When Bi₂Ge₂Po₃Te₂ in P-3m1, no. 164 is calculated with HSE06 with spin-orbit coupling, the HSE06 energy gap without minus with spin-orbit interaction is 0.65 eV.